DFT results

Hg3CdTe4 (space group P-43m)
functional: r2SCAN+rVV10
remark: only rough, in a semimetal
ratio of the second-greatest to the greatest of the three principal plasma energies: 1

Zr3S (space group Cmcm)
functional: DFT-r2SCAN
ratio of the second-greatest to the greatest of the three principal plasma energies: 0.98
share of sunlight that a flat surface absorbs: 42 %
transmittance of daylight through a film 10 nm thick: 21 %
plasmonic quality −ε1/ε2 at 633 nm: 0.00
reflectance at 633 nm: 56 %
contrast of the reflectance between polarisations at 633 nm: 11 points

Bi3HfZr2 (space group Cmcm)
functional: DFT-r2SCAN
ratio of the second-greatest to the greatest of the three principal plasma energies: 0.81
share of sunlight that a flat surface absorbs: 48 %
transmittance of daylight through a film 10 nm thick: 22 %
plasmonic quality −ε1/ε2 at 633 nm: 0.00
reflectance at 633 nm: 51 %
contrast of the reflectance between polarisations at 633 nm: 8 points

BiMg3Pd4 (space group R-3m)
functional: DFT-r2SCAN
ratio of the second-greatest to the greatest of the three principal plasma energies: 1
share of sunlight that a flat surface absorbs: 35 %
transmittance of daylight through a film 10 nm thick: 37 %
plasmonic quality −ε1/ε2 at 633 nm: 0.73
reflectance at 633 nm: 63 %
contrast of the reflectance between polarisations at 633 nm: 0 points

Ni2Sn2Sr (space group P4/nmm)
functional: r2SCAN+rVV10
ratio of the second-greatest to the greatest of the three principal plasma energies: 1
share of sunlight that a flat surface absorbs: 39 %
transmittance of daylight through a film 10 nm thick: 44 %
plasmonic quality −ε1/ε2 at 633 nm: 0.64
reflectance at 633 nm: 59 %
contrast of the reflectance between polarisations at 633 nm: 4 points

CsCl-type SY
functional: DFT-r2SCAN
ratio of the second-greatest to the greatest of the three principal plasma energies: 1
share of sunlight that a flat surface absorbs: 59 %
transmittance of daylight through a film 10 nm thick: 71 %
plasmonic quality −ε1/ε2 at 633 nm: 0.00
reflectance at 633 nm: 25 %
contrast of the reflectance between polarisations at 633 nm: 0 points

Co8MgZr3 (space group R3m)
functional: DFT-r2SCAN
ratio of the second-greatest to the greatest of the three principal plasma energies: 1
share of sunlight that a flat surface absorbs: 38 %
transmittance of daylight through a film 200 nm thick: 0.00 %
plasmonic quality −ε1/ε2 at 555 nm: 0.04
reflectance at 555 nm: 57 %
contrast of the reflectance between polarisations at 555 nm: 0 points

211 MAX phase AlCNb2
functional: DFT-r2SCAN
ratio of the second-greatest to the greatest of the three principal plasma energies: 1
share of sunlight that a flat surface absorbs: 48 %
transmittance of daylight through a film 200 nm thick: 0.00 %
plasmonic quality −ε1/ε2 at 555 nm: 0.00
reflectance at 555 nm: 42 %
contrast of the reflectance between polarisations at 555 nm: 3 points

GeInSr2 (space group P21/m)
functional: DFT-r2SCAN
ratio of the second-greatest to the greatest of the three principal plasma energies: 0.72
share of sunlight that a flat surface absorbs: 57 %
transmittance of daylight through a film 200 nm thick: 0.00 %
plasmonic quality −ε1/ε2 at 555 nm: 0.00
reflectance at 555 nm: 45 %
contrast of the reflectance between polarisations at 555 nm: 27 points

full-Heusler Co2GeTi
functional: DFT-r2SCAN
ratio of the second-greatest to the greatest of the three principal plasma energies: 1
share of sunlight that a flat surface absorbs: 52 %
transmittance of daylight through a film 10 nm thick: 17 %
plasmonic quality −ε1/ε2 at 633 nm: 0.00
reflectance at 633 nm: 47 %
contrast of the reflectance between polarisations at 633 nm: 0 points

La2Co2Br (space group P-6m2)
functional: DFT-r2SCAN
ratio of the second-greatest to the greatest of the three principal plasma energies: 1
share of sunlight that a flat surface absorbs: 54 %
transmittance of daylight through a film 200 nm thick: 0.00 %
plasmonic quality −ε1/ε2 at 555 nm: 0.00
reflectance at 555 nm: 48 %
contrast of the reflectance between polarisations at 555 nm: 21 points

NbSe5 (space group Cmcm)
functional: DFT-r2SCAN
ratio of the second-greatest to the greatest of the three principal plasma energies: 0.86
share of sunlight that a flat surface absorbs: 56 %
transmittance of daylight through a film 10 nm thick: 53 %
plasmonic quality −ε1/ε2 at 633 nm: 0.00
reflectance at 633 nm: 41 %
contrast of the reflectance between polarisations at 633 nm: 23 points

CP2Sc4 (space group R-3m)
functional: DFT-r2SCAN
remark: only rough, in a semimetal
ratio of the second-greatest to the greatest of the three principal plasma energies: 1

AsCdSb (space group R3m)
functional: DFT-r2SCAN
ratio of the second-greatest to the greatest of the three principal plasma energies: 0.88
share of sunlight that a flat surface absorbs: 32 %
transmittance of daylight through a film 10 nm thick: 21 %
plasmonic quality −ε1/ε2 at 633 nm: 0.48
reflectance at 633 nm: 68 %
contrast of the reflectance between polarisations at 633 nm: 6 points

Ge4La3Pd7 (space group C2/m)
functional: DFT-r2SCAN
ratio of the second-greatest to the greatest of the three principal plasma energies: 0.84
share of sunlight that a flat surface absorbs: 46 %
transmittance of daylight through a film 10 nm thick: 27 %
plasmonic quality −ε1/ε2 at 633 nm: 0.00
reflectance at 633 nm: 48 %
contrast of the reflectance between polarisations at 633 nm: 11 points

Au3Pr2Sb (space group Pmm2)
functional: DFT-r2SCAN
ratio of the second-greatest to the greatest of the three principal plasma energies: 0.88
share of sunlight that a flat surface absorbs: 48 %
transmittance of daylight through a film 200 nm thick: 0.00 %
plasmonic quality −ε1/ε2 at 555 nm: 0.00
reflectance at 555 nm: 47 %
contrast of the reflectance between polarisations at 555 nm: 20 points